At the HSE level, BaMg2O8P2 (P-3) ((0001) in-plane biaxial strain of -1%) shows an electron effective mass of 0.52 m0.
According to mTASK, Na2TlNbO4 (sodium thallium niobium oxide) (I-42m) ((110) in-plane biaxial strain of -1%) has an electron effective mass of 0.77 m0.
At the GGA-PBEsol level, FK3O4Se (I4/mcm) ([100], [001] shear strain component = +2.25%) shows an electron effective mass of 0.66 m0.
According to GLLB-SC, Cl2HY (P63/mmc) (under uniaxial strain of -0.5% in the [1-100] direction) has an electron effective mass of 1.69 m0.